K on Ni's site in Ni2Si in Pnma (the lowest of the inequivalent sites) was studied in optB86b-vdW on r2SCAN geometries (remark: not checked against measurements), where its heat of solution of potassium (references: bulk K and bulk Ni) equals 5.80 eV. A defect pair of aluminum-site silicon and arsenic-site oxygen in cubic aluminum arsenide (charge 0, C3v symmetry, local vibrational mode: the 3rd highest of 8, 2-fold degenerate, in a phonon gap) was studied in DFT (r2SCAN) (remark: its lab check passed, but had no case like this; less sure, as it changed much with one k-point), where its harmonic frequency equals 305 1/cm and its wavenumber ν̃ in the harmonic approximation (Si-30 replacing Si-28 on the defect's Si site) equals 301 1/cm. Zr on Cd's site in Mg3CdTe4 in P-43m (an ordered alloy) was studied in DD-RSH-CAM (remark: a further charge may be stable), where its most positive stable charge state equals 2 e and its lowest charge state that is stable equals 0.00 e. Within transition-state theory with Eckart tunneling on PW6B95-D3(BJ)//ωB97X-D3(BJ), the homogeneous gas-phase protolytic reaction between AlH(CH$_{3}$)$_{2}$ and CH$_{3}$CH$_{2}$OH producing AlH(CH$_{3}$CH$_{2}$O)(CH$_{3}$) and CH$_{4}$ (remark: the same calculation in ωB97M-V missed its lab check on rates; overstated, as the saddle lies below the reactants) is found to have a log₁₀[k$_{∞}$(100 °C)/(cm³ molec⁻¹ s⁻¹)] of -12.4, a log₁₀[k$_{∞}$(200 °C)/(cm³ molec⁻¹ s⁻¹)] of -12.9, a log₁₀[k$_{∞}$(300 °C)/(cm³ molec⁻¹ s⁻¹)] of -13.2 and a log₁₀[k$_{∞}$(400 °C)/(cm³ molec⁻¹ s⁻¹)] of -13.4. The etch step (*Si)3Si(OCH3) + HF(g) → (*Si)2SiF(OCH3) + *SiH (HF breaking the Si-Si back bond) on Si(111), with one H on each top Si atom (1.15 nm² cell) was studied in HSE06-D3(BJ)//r2SCAN+rVV10 (remark: r2SCAN+rVV10 missed its lab check on barriers), where its E$_{act}$ (adsorbed reactants → TS) equals 2.15 eV, its relative TS energy (separated reactants = 0) equals 1.72 eV and its energy barrier for the reverse reaction equals 2.07 eV. Within r2SCAN ΔSCF on r2SCAN+rVV10 geometries, a C atom (bonded to 2 C and F; one of 2 alike) of intact adsorbed hexafluorobutadiene on amorphous Al2O3 with 7.2 F per nm² (coverage 0.90 per nm²) (remark: its lab check passed, but had no case like this; one small patch, and a learned potential made the glass; the surface is metastable, as it has a lower form) is found to have a C 1s binding energy (referenced to the vacuum level of the adsorbate-free surface, calibrated to one measured line) of 294.36 eV. Within PBEsol on HSE06 geometries, a defect pair of oxygen-site nitrogen and hafnium-site aluminum in ferroelectric orthorhombic hafnium oxide (charge +1, spin 1/2, on the O site with 3 Hf at a mean 2.10 Å, about C1 symmetry, nucleus: Hf with 7 O at 2.05 to 2.27 Å, 3.06 Å from the atom with the most spin) (remark: the electron may be partly the host's own; the isotropic part lacks core polarization) is found to have a ¹⁷⁷Hf isotropic hyperfine parameter a$_{iso}$ of 32.1 MHz and an axial part (A∥ − A$_{iso}$)/2 of the ¹⁷⁷Hf hyperfine tensor of 2.81 MHz. Within r2SCAN-D4/SMD//B3LYP-D4, the reaction of H$_{3}$O⁺(aq) with the InP model cluster In(OH)$_{2}$(H$_{2}$O)-PH$_{2}$ that hydrolyzes the In–P bond (1 extra explicit H2O, etchant concentration 1 mol/L, hydrolytic mechanism) (remark: this method missed its lab check; the change with temperature is unreliable; the metal has fewer neighbors than in many solids, so may react far more easily than its film; the metal may hold too few waters; with so few waters the barrier may be far off; ωB97M-V's barriers on metals are below measured ones) is found to have a log10 of the pseudo-first-order Eyring rate constant per bond in s⁻¹ at 80 °C and 1 mol/L etchant of -1.0 and a log10 of the pseudo-first-order Eyring rate constant per bond in s⁻¹ at 160 °C and 1 mol/L etchant of 1.1. An ordered monolayer of the phosphonic acid C6H7O3P (R-PO(OH)2 → RPO3* + H2, R = phenyl) on Rh(111) (clean surface) (2-molecule cell, 4.6 molecules/nm²) was studied in rev-vdW-DF2 (remark: this kind of calculation missed its lab check; such tilts were far too large), where its mean θ$_{tilt}$ (tail axis to surface normal) equals 1.5 degrees. Within DFT (r2SCAN), Al-Ta co-doped m-ZrO$_{2}$ (P21/c), 6.25 cat% Al and 6.25 cat% Ta (epitaxial constraint: polar phase (001), biaxial strain 0%, orientation of lowest energy for this phase, 1 SQS, Zr$_{28}$Al$_{2}$Ta$_{2}$O$_{64}$) (remark: not checked against measurements) is found to have a total energy difference with respect to the Pca2_1 ferroelectric film of -27.9 meV per formula unit. Within DD-PBE0 on HSE06 geometries, B on C's site next to Mg on C's site in C in Fd-3m (charge +1, spin 1, about C3v symmetry) is found to have a net spin magnetization summed over all B sites of 0.00 electrons, a net spin magnetization summed over all C sites of 1.89 electrons and a net spin magnetization summed over all Mg sites of 0.12 electrons. the reaction RhH(PF3)4(g) + Al(N(CH3)2)3(g) → RhAl(s) + HN(CH3)2(g) + 4 PF3(g) + 2 CH3NCH2(g) + H2(g) was studied in optB88-vdW//rev-vdW-DF2 (remark: this method missed its lab check, putting depositions too far uphill), where its ΔE$_{el}$ for the reaction equals 3.04 eV, its free energy change of the reaction at 200 °C, 1 bar of each gas equals -1.90 eV, its free energy change of the reaction at 300 °C, 1 bar of each gas equals -2.81 eV and its free energy change of the reaction at 400 °C, 1 bar of each gas equals -3.72 eV. A defect pair of the gallium self-interstitial and nitrogen-site phosphorus in hexagonal gallium nitride (charge +3, Cs symmetry, local vibrational mode: the 2nd highest of 3, in a phonon gap) was studied in PBEsol at r2SCAN's lattice (remark: its lab check passed, but had no case like this), where its harmonic frequency equals 427 1/cm. Within LC-ωPBE, an unsaturated Si bond (backing atoms Ge, Ge, O) in the vicinity of the boundary between HfO$_{2}$/SiO$_{2}$ and Si$_{0.75}$Ge$_{0.25}$(001) constrained to the Si in-plane lattice parameter (0.4 Å into the Si0.75Ge0.25 from interface 4, the lower (001) face of Si0.75Ge0.25 against SiO2, total charge 0, reaction: Si• + HF → Si-F + H) (remark: one path at one site in one model; the released atom ends up bonded, not free; an end point may not be fully relaxed; not checked against measurements) is found to have a relative energy of the final state (zero: separated neutral dangling bond and HF gas molecule) of -1.91 eV. a shorted capacitor of polar (Pca21) Hf0.5Zr0.5O2 (001) between N-ended ZrN(111) electrodes (8 cation planes thick, ordered alloy, rock-salt ZrN strained to fit the film, abrupt single-domain model, polarization counted from cubic fluorite) was studied in r2SCAN+rVV10 (remark: not checked against measurements; the electrode is strained by up to 6.7%; an electrode reconstructed), where its through-thickness electric field in the film (positive along P, negative against it) equals 2.8 MV/cm. Si on C's site near the interface of nitrided SiO2 on the polar faces of 4H-SiC (3.1 Å into the 4H-SiC from interface 2, the C face, (000-1), of 4H-SiC against nitrided SiO2, at a site bonded to 4 Si) was studied in TASK (remark: one site in one model; a metastable level in HSE06; includes a wider rearrangement of the stack; not converged with the cell's size; the same calculation in HSE06 missed its lab check), where its thermodynamic charge-state transition energy (+4/+3) measured from the valence band top of 4H-SiC equals 0.10 eV. the gas-phase dissociative electron attachment e⁻ + Mo(CO)5(py) → Mo(CO)4(py)⁻ + CO (py: pyridine) was studied in ωB97M-V//ωB97X-D3(BJ) (remark: not checked against measurements), where its thermodynamic threshold (T = 0 K) equals 0.50 eV. a Ga dangling bond with three N back-bonds plus an added O atom near the interface between SiO$_{2}$ and the polar faces of GaN (0.7 Å deep in GaN, interface 1, Ga-face (0001) GaN/SiO$_{2}$) was studied in DFT (r2SCAN) (remark: one site in one model; the site was built around H, so may be tight; a lower structure may be missing; the passivant also bonds to other atoms; not checked against measurements), where its binding energy of O relative to a free O atom (positive if bound), charge state +1 before and after binding equals 2.20 eV, its binding energy of O relative to a free O atom (positive if bound), charge state 0 before and after binding equals 4.37 eV, its binding energy of O relative to a free O atom (positive if bound), charge state -1 before and after binding equals 6.92 eV, its binding energy of O in the p-type limit (E$_{F}$ at the GaN VBM, free-atom reference, positive if bound) equals 2.20 eV, its energy gain on capture of a neutral O atom from vacuum (Fermi level at the centre of the GaN gap, positive if exothermic) equals 3.90 eV and its E$_{b}$ vs. free O atom (E$_{F}$ = E$_{c}$ of GaN, > 0 if bound) equals 6.21 eV. Within DFT (r2SCAN), an O atom (bonded to 2 Ga and 1 Zn; 2.96 Å from the defect) at an O vacancy holding one H (charge +1; as H on metal; the missing O was bonded to 3 Ga; nearest metals Ga at 1.8 Å, Ga at 1.8 Å, Ga at 3.3 Å, Ga at 3.4 Å and Ga at 3.4 Å) in amorphous In-Ga-Zn oxide (In:Ga:Zn = 1:3:2) (remark: such values missed their lab check; a learned potential made the glass) is found to have a ¹⁷O quadrupole coupling constant (C_Q) of 5.77 MHz and a quadrupolar asymmetry of 0.68. Within RPBE on rescaled r2SCAN geometries, a phosphorus interstitial defect in titanium nitride in Fm-3m, no. 225 (P kicks out one N and occupies its site, P2 partial pressure of 1 bar, neglecting compound formation) (remark: not checked against measurements; the small cell strains the interstitial, raising its energy) is found to have a log₁₀ solubility of P (P/host atomic ratio) at 100 °C of -101.0, a log₁₀ solubility of P (P/host atomic ratio) at 400 °C of -57.9 and a log₁₀ solubility of P (P/host atomic ratio) at 800 °C of -37.9. A C atom (bonded to 3 H and In; C-In 2.18 Å) of intact adsorbed (3-dimethylaminopropyl)dimethylindium on amorphous InGaZnO4 with 6.9 OH per nm² (coverage 0.86 per nm²) was studied in r2SCAN on r2SCAN+rVV10 geometries (remark: one small patch, and a learned potential made the glass; the surface is metastable, as it has a lower form; partly dissociated, with a bond stretched by over 18%; a bond of the surface opens), where its Bader charge on C in the ground state equals -0.35 e, its q$_{Bader}$(C) with the core hole (hole charge included) equals -1.21 e and its core-hole-induced increase in the adsorbate's Bader electron count (overestimates CT) equals 0.12. Within DFT (r2SCAN), niobium nitride in Fm-3m, no. 225 (shear plane (111), shear direction [1-10], remaining stresses zero) (remark: in r2SCAN the structure is unstable, or nearly so, even before it's strained) is found to have a change in volume when sheared to 1.4% strain of 0.0 %, a change in volume when sheared to 3.5% strain of 0.0 %, a change in volume when sheared to 7% strain of 0.2 %, a change in volume when sheared to 8.8% strain of 0.3 %, a change in volume when sheared to 9.6% strain of 0.4 % and a change in volume when sheared to 10.5% strain of 0.4 %. Within RPBE//rev-vdW-DF2, iodine adatom on CH$_{2}$CHCHCH$_{2}$-precovered ruthenium (0001) (2.0 × 10¹⁴ CH$_{2}$CHCHCH$_{2}$ per cm²) (1.02 nm² surface supercell) (remark: the same calculation in rev-vdW-DF2 missed its lab check on clean surfaces) is found to have an adsorption energy E$_{ads}$ (negative = bound) of -2.90 eV and a shift in adsorption energy vs. the clean surface (positive if weaker) of 0.08 eV. The band of the bend of OH bonded to Si (mixed with the motion of the slab's own bonds; Si-O stretch of OH bonded to Si; the 2nd highest in wavenumber of 3 such; one mode per cell) at the reacting site before the step O-H* + Hf(NEtMe)4 → O-Hf(NEtMe)3* + HNEtMe on amorphous SiO2 with 4.1 OH per nm² (1.5 nm² cell) was studied in rev-vdW-DF2 (remark: not checked against measurements; one small patch, and a learned potential made the glass; less sure, as it couples to atoms that were held), where its per-cell infrared absorption intensity for light polarized normal to the surface equals 62 km/mol.